Calculated properties

[DD-PBE0 on HSE06 geometries] diamond cubic Si [Fd-3m, No. 227], (Ni_i + Zn_Si) complex, charge 0, spin 1, about C3v symmetry, nucleus: Ni with 1 Zn at 2.30 Å and 6 Si at 2.48 to 2.59 Å, part of the defect and with the most spin (remark: the ground state is unsure): site spin magnetisation (Voronoi-cell integration) = 0.614 electrons
[r2SCAN on HSE06 geometries] low quartz (SiO2), Ir_Si center, charge -1, spin 1, about C2 symmetry, nucleus: Ir with 4 O at 1.94 to 1.95 Å, part of the defect and with the most spin: site spin magnetisation (Voronoi-cell integration) = 1.385 electrons
[DD-PBE0 on HSE06 geometries] monoclinic HfO2 [P2_1/c, No. 14], (V_O + Sc_Hf) complex, charge +2, spin 1/2, on the O site with 3 Hf at a mean 2.08 Å, about C1 symmetry, nucleus: Sc with 6 O at 2.04 to 2.17 Å, part of the defect, 2.17 Å from the atom with the most spin: site spin magnetisation (Voronoi-cell integration) = -0.009 electrons
[hybrid DFT (HSE06)] 4H-SiC [P6_3mc, No. 186], (Mg_Si + C_Si) complex, 4H polytype, charge 0, spin 1, on the hexagonal site of Si and the quasi-cubic site of Si, about C1 symmetry, nucleus: Si with 4 C at 1.82 to 1.89 Å, 1.86 Å from the atom with the most spin (remark: the ground state is unsure): site spin magnetisation (Voronoi-cell integration) = 0.009 electrons, integrated s spin density inside the atomic PAW sphere = -0.005 electrons, integrated p spin density inside the atomic PAW sphere = -0.011 electrons, d-projected spin magnetization within the atom's PAW sphere = 0.015 electrons
[hybrid DFT (HSE06)] hexagonal La2O3 [P-3m1], Al on La's site next to Y on La's site, charge -1, spin 1/2, about Cs symmetry, nucleus: La with 7 O at 2.34 to 2.74 Å, 6.64 Å from the atom with the most spin, mean of 2 alike: site spin magnetisation (Voronoi-cell integration) = 0.004 electrons, d-projected spin magnetization within the atom's PAW sphere = 0.002 electrons, f-orbital spin population in the atom's PAW sphere = 0.001 electrons
[hybrid DFT (HSE06)] rutile SnO2, (N_O + N_O) complex, charge +1, spin 1/2, about C1 symmetry, nucleus: Sn with 4 O at 1.96 to 2.08 Å and 2 N at 2.09 to 2.14 Å, 2.09 Å from the atom with the most spin (remark: this charge is never the stable one): site spin magnetisation (Voronoi-cell integration) = 0.003 electrons, integrated s spin density inside the atomic PAW sphere = -0.007 electrons, integrated p spin density inside the atomic PAW sphere = -0.002 electrons, d-projected spin magnetization within the atom's PAW sphere = 0.013 electrons, f-orbital spin population in the atom's PAW sphere = 0.004 electrons
[PBEsol on HSE06 geometries] ordered Hf0.5Zr0.5O2 [Pc, No. 7], (V_O + W_Hf) complex, polar orthorhombic phase, Hf and Zr in alternate (001) planes, charge +1, spin 1/2, on the O site with 2 Hf and 2 Zr at a mean 2.19 Å, about C1 symmetry, nucleus: W with 6 O at 1.94 to 2.16 Å, part of the defect and with the most spin: site spin magnetisation (Voronoi-cell integration) = 0.703 electrons
[hybrid DFT (HSE06)] α-Al2O3 [R-3c, No. 167], (La_Al + C_Al) complex, charge -2, spin 1/2, about C1 symmetry, nucleus: La with 10 O at 2.13 to 3.09 Å and 1 C at 2.78 Å, part of the defect, 2.78 Å from the atom with the most spin: site spin magnetisation (Voronoi-cell integration) = 0.007 electrons, d-projected spin magnetization within the atom's PAW sphere = 0.002 electrons, f-orbital spin population in the atom's PAW sphere = 0.003 electrons
[r2SCAN on HSE06 geometries] wurtzite AlN [P63mc], Si on Al's site next to Zr on Al's site, charge +1, spin 1/2, about C1 symmetry, nucleus: Zr with 5 N at 2.03 to 2.73 Å, part of the defect and with the most spin: site spin magnetisation (Voronoi-cell integration) = 0.601 electrons
[PBEsol on HSE06 geometries] α-GaN, (V_N + Sn_Ga) complex, charge +1, spin 1/2, about C1 symmetry, nucleus: Sn with 3 N at 2.10 to 2.13 Å, part of the defect, 3.04 Å from the atom with the most spin: site spin magnetisation (Voronoi-cell integration) = 0.120 electrons
[hybrid DFT (HSE06)] diamond-cubic Ge [Fd-3m, No. 227], Cd_Ge center, at the measured lattice, charge -1, spin 1/2, about Cs symmetry, nucleus: Ge with 4 Ge at 2.45 Å, 3.93 Å from the atom with the most spin, mean of 2 alike (remark: probably depends on the cell's size; sensitive to the k-mesh): site spin magnetisation (Voronoi-cell integration) = 0.033 electrons, integrated s spin density inside the atomic PAW sphere = 0.002 electrons, integrated p spin density inside the atomic PAW sphere = 0.020 electrons, d-projected spin magnetization within the atom's PAW sphere = 0.001 electrons
[DD-PBE0 on HSE06 geometries] zircon (ZrSiO4), (H_i + H_i) complex, charge -1, spin 1/2, about C1 symmetry, nucleus: Zr with 8 O at 2.15 to 2.30 Å and 2 H at 2.29 to 2.46 Å, 3.63 Å from the atom with the most spin (remark: this charge is never the stable one): site spin magnetisation (Voronoi-cell integration) = 0.092 electrons